Simulation summary

tantalum nitride [P-6m2], randomly distributed substitutional Cl on N sites, 12% of N sites, equivalent to 5.9 per 100 total lattice sites; LDA on PBEsol geometries; g(EF), electronic density of states per atom at the Fermi level 0.27 states/(eV atom)